Simulation summary

anatase polymorph of TiO₂ with substitution of 1 Ti by Y and 1 O by Cl in every 8 formula units, most stable configuration found, cell and ions fully relaxed, Cm symmetry
functional: r2SCAN+rVV10
remark: not checked against measurements
mean bond distance around Ti: 1.940 angstrom
effective coordination number (ECN) of titanium: 5.4
mean bond distance around Y: 2.224 angstrom
effective coordination number (ECN) of yttrium: 5.8

TiO₂ in the rutile structure, (100) film at +3% biaxial strain, space group Pnn2
functional: r2SCAN+rVV10
remark: not checked against measurements
mean bond distance around Ti: 1.960 angstrom
min. Ti bond length: 1.884 angstrom
effective coordination number (ECN) of titanium: 5.7
maximum displacement d_max of Ti from its ideal site: 0.13 angstrom
maximum displacement d_max of O from its ideal site: 0.06 angstrom

anatase TiO2 with 2 Y for Ti and 1 O vacancy in 12 formula units, lowest arrangement found, stress-free, space group P1
functional: r2SCAN+rVV10
remark: not checked against measurements
mean bond distance around Ti: 1.923 angstrom
min. Ti bond length: 1.798 angstrom
effective coordination number (ECN) of titanium: 5.4
maximum displacement d_max of Ti from its ideal site: 0.40 angstrom
mean bond distance around Y: 2.210 angstrom
min. Y bond length: 2.125 angstrom

Mg-doped anatase TiO₂ with 2 Mg substituting for Ti and 2 oxygen vacancies per 8 formula units, space group P21, fully optimized lattice, most stable atomic arrangement found
functional: r2SCAN+rVV10
remark: not checked against measurements; the anatase cell is probably only metastable; the anatase cell is partly reconstructed
mean bond distance around Ti: 1.875 angstrom
min. Ti bond length: 1.788 angstrom
effective coordination number (ECN) of titanium: 4.6
maximum displacement d_max of Ti from its ideal site: 0.86 angstrom
mean bond distance around Mg: 2.073 angstrom
min. Mg bond length: 1.958 angstrom

anatase TiO₂ with 1 Ti replaced by Si in a supercell of 8 formula units, P-42m phase, (101) film, biaxial strain of 0%
functional: r2SCAN+rVV10
remark: not checked against measurements
mean bond distance around Ti: 1.940 angstrom
min. Ti bond length: 1.915 angstrom
effective coordination number (ECN) of titanium: 5.9
maximum displacement d_max of Ti from its ideal site: 0.07 angstrom
mean bond distance around Si: 1.801 angstrom
min. Si bond length: 1.776 angstrom

rutile TiO2, (101) film strained 25% of the way to the lattice of IrO2, space group P21/c
functional: r2SCAN+rVV10
remark: not checked against measurements
mean bond distance around Ti: 1.953 angstrom
min. Ti bond length: 1.945 angstrom
effective coordination number (ECN) of titanium: 6
maximum displacement d_max of Ti from its ideal site: 0.00 angstrom
maximum displacement d_max of O from its ideal site: 0.01 angstrom

rutile cell of 8 TiO₂ formula units in which hafnium replaces 1 of the titanium atoms, epitaxial (110) film fully strained on SnO₂, monoclinic Cm phase
functional: r2SCAN+rVV10
remark: not checked against measurements; functionals give different space groups; for one orientation of the dopants
mean bond distance around Ti: 1.938 angstrom
min. Ti bond length: 1.753 angstrom
effective coordination number (ECN) of titanium: 4.9
maximum displacement d_max of Ti from its ideal site: 0.38 angstrom
mean bond distance around Hf: 2.099 angstrom
min. Hf bond length: 2.084 angstrom

anatase TiO2 with 4 La for Ti and 2 O vacancies in 8 formula units, lowest arrangement found, stress-free, space group P21/c
functional: r2SCAN+rVV10
remark: not checked against measurements; the anatase cell is probably only metastable; the anatase cell is partly reconstructed
mean bond distance around Ti: 1.817 angstrom
min. Ti bond length: 1.804 angstrom
effective coordination number (ECN) of titanium: 4
maximum displacement d_max of Ti from its ideal site: 1.20 angstrom
mean bond distance around La: 2.419 angstrom
min. La bond length: 2.394 angstrom

TiO₂ in the rutile structure, (100) film strained 50% of the way to the lattice of RuO2, space group Pnn2
functional: r2SCAN+rVV10
remark: not checked against measurements
mean bond distance around Ti: 1.958 angstrom
min. Ti bond length: 1.913 angstrom
effective coordination number (ECN) of titanium: 5.9
maximum displacement d_max of Ti from its ideal site: 0.07 angstrom
maximum displacement d_max of O from its ideal site: 0.01 angstrom

α-PbO2-type TiO2 with 2 Gd for Ti and 1 O vacancy in 8 formula units, lowest arrangement found, stress-free, space group P1
functional: r2SCAN+rVV10
remark: not checked against measurements; the α-PbO2-type cell is probably only metastable; the α-PbO2-type cell is partly reconstructed; the α-PbO2-type cell's phonons weren't tested
mean bond distance around Ti: 1.912 angstrom
effective coordination number (ECN) of titanium: 5
mean bond distance around Gd: 2.334 angstrom
effective coordination number (ECN) of gadolinium: 6.9

Al-doped anatase TiO₂ with 4 Al substituting for Ti and 2 oxygen vacancies per 8 formula units, space group P1, fully optimized lattice, most stable atomic arrangement found
functional: r2SCAN+rVV10
remark: not checked against measurements; the anatase cell is probably only metastable; the anatase cell is partly reconstructed
mean bond distance around Ti: 1.885 angstrom
min. Ti bond length: 1.716 angstrom
effective coordination number (ECN) of titanium: 4.7
maximum displacement d_max of Ti from its ideal site: 0.65 angstrom
mean bond distance around Al: 1.831 angstrom
min. Al bond length: 1.763 angstrom

α-PbO2-type TiO2 with 1 Ga for Ti and 1 Ta for Ti in 8 formula units, lowest arrangement found, stress-free, space group P1
functional: r2SCAN+rVV10
remark: not checked against measurements; the α-PbO2-type cell's phonons weren't tested
mean bond distance around Ti: 1.940 angstrom
effective coordination number (ECN) of titanium: 5.5
mean bond distance around Ta: 1.972 angstrom
effective coordination number (ECN) of tantalum: 5.8
mean bond distance around Ga: 1.977 angstrom
effective coordination number (ECN) of gallium: 5.8

boron-doped TiO₂ anatase (2 B in place of titanium and 1 vacant oxygen site in 8 formula units), space group P1, fully optimized lattice, most stable atomic arrangement found
functional: r2SCAN+rVV10
remark: not checked against measurements; the anatase cell is probably only metastable
mean bond distance around Ti: 1.917 angstrom
effective coordination number (ECN) of titanium: 5.3
mean bond distance around B: 1.368 angstrom
effective coordination number (ECN) of boron: 2.9

anatase TiO₂ with 5 Ti replaced by Ge in a supercell of 8 formula units, SQS, no configurational averaging, zero stress, space group: P2
functional: r2SCAN+rVV10
remark: not checked against measurements
mean bond distance around Ti: 1.938 angstrom
effective coordination number (ECN) of titanium: 6
mean bond distance around Ge: 1.892 angstrom
effective coordination number (ECN) of germanium: 6

anatase polymorph of TiO₂ with substitution of 1 Ti by Ba and 2 O by F in every 8 formula units, stress-free P-42m cell, most stable atomic arrangement found
functional: r2SCAN+rVV10
remark: not checked against measurements
mean bond distance around Ti: 1.925 angstrom
min. Ti bond length: 1.822 angstrom
effective coordination number (ECN) of titanium: 5.7
maximum displacement d_max of Ti from its ideal site: 0.33 angstrom
mean bond distance around Ba: 2.594 angstrom
min. Ba bond length: 2.581 angstrom

aluminum-doped TiO₂ anatase (2 Al in place of titanium and 1 vacant oxygen site in 8 formula units), SG P-1, 1 SQS cell, unstressed
functional: r2SCAN+rVV10
remark: not checked against measurements; the anatase cell is partly reconstructed
mean bond distance around Ti: 1.931 angstrom
min. Ti bond length: 1.778 angstrom
effective coordination number (ECN) of titanium: 5.4
maximum displacement d_max of Ti from its ideal site: 0.50 angstrom
mean bond distance around Al: 1.819 angstrom
min. Al bond length: 1.778 angstrom

α-PbO₂-type TiO₂ supercell (16 formula units) containing 2 Dy on the Ti sublattice and 1 oxygen vacancy, space group P1, fully optimized lattice, most stable atomic arrangement found
functional: r2SCAN+rVV10
remark: not checked against measurements; the α-PbO2-type cell is partly reconstructed; the α-PbO2-type cell's phonons weren't tested
mean bond distance around Ti: 1.924 angstrom
effective coordination number (ECN) of titanium: 5.2
mean bond distance around Dy: 2.310 angstrom
effective coordination number (ECN) of dysprosium: 6.5

Sc-doped rutile TiO₂ with 2 Sc replacing Ti and 1 O vacancy per 8 formula units, coherent (110) epitaxy on MoO₂, most stable of the configurations tested, Cm
functional: r2SCAN+rVV10
remark: not checked against measurements; for one orientation of the dopants
mean bond distance around Ti: 1.895 angstrom
min. Ti bond length: 1.710 angstrom
effective coordination number (ECN) of titanium: 4.9
maximum displacement d_max of Ti from its ideal site: 0.53 angstrom
mean bond distance around Sc: 2.042 angstrom
min. Sc bond length: 2.027 angstrom

rutile cell of 16 TiO₂ formula units with substitution of 1 Al for Ti and 1 Cl for O, most stable configuration found, cell and ions fully relaxed, Cm symmetry
functional: r2SCAN+rVV10
remark: not checked against measurements; the rutile cell can't hold a distortion that may lower it
mean bond distance around Ti: 1.945 angstrom
min. Ti bond length: 1.773 angstrom
effective coordination number (ECN) of titanium: 5.6
maximum displacement d_max of Ti from its ideal site: 0.43 angstrom
mean bond distance around Al: 1.901 angstrom
min. Al bond length: 1.854 angstrom

α-PbO₂-type TiO₂ supercell (12 formula units) containing 2 Lu on the Ti sublattice and 1 oxygen vacancy, space group P1, fully optimized lattice, most stable atomic arrangement found
functional: r2SCAN+rVV10
remark: not checked against measurements; the α-PbO2-type cell is partly reconstructed; the α-PbO2-type cell's phonons weren't tested
mean bond distance around Ti: 1.921 angstrom
effective coordination number (ECN) of titanium: 5.2
mean bond distance around Lu: 2.197 angstrom
effective coordination number (ECN) of lutetium: 6.1

anatase TiO₂ with 1 Ti replaced by Si in a supercell of 16 formula units, unstressed P-4m2 structure
functional: r2SCAN+rVV10
remark: not checked against measurements
mean bond distance around Ti: 1.942 angstrom
min. Ti bond length: 1.911 angstrom
effective coordination number (ECN) of titanium: 5.9
maximum displacement d_max of Ti from its ideal site: 0.08 angstrom
mean bond distance around Si: 1.807 angstrom
min. Si bond length: 1.771 angstrom

Y-doped anatase TiO₂ with 4 Y substituting for Ti and 2 oxygen vacancies per 8 formula units, stress-free C2/c cell, most stable atomic arrangement found
functional: r2SCAN+rVV10
remark: not checked against measurements; the anatase cell is probably only metastable; the anatase cell is partly reconstructed
mean bond distance around Ti: 1.824 angstrom
min. Ti bond length: 1.811 angstrom
effective coordination number (ECN) of titanium: 4
maximum displacement d_max of Ti from its ideal site: 1.37 angstrom
mean bond distance around Y: 2.258 angstrom
min. Y bond length: 2.204 angstrom

anatase TiO2 with 1 Be for Ti and 1 O vacancy in 12 formula units, lowest arrangement found, stress-free, space group Cm
functional: r2SCAN+rVV10
remark: not checked against measurements
mean bond distance around Ti: 1.923 angstrom
min. Ti bond length: 1.766 angstrom
effective coordination number (ECN) of titanium: 5.5
maximum displacement d_max of Ti from its ideal site: 0.38 angstrom
mean bond distance around Be: 1.661 angstrom
min. Be bond length: 1.630 angstrom

anatase TiO₂ co-doped with 1 Y and 1 Sb on Ti sites per 8 formula units, space group P1, fully optimized lattice, most stable atomic arrangement found
functional: r2SCAN+rVV10
remark: not checked against measurements
mean bond distance around Ti: 1.939 angstrom
min. Ti bond length: 1.765 angstrom
effective coordination number (ECN) of titanium: 5.7
maximum displacement d_max of Ti from its ideal site: 0.29 angstrom
mean bond distance around Y: 2.214 angstrom
min. Y bond length: 2.137 angstrom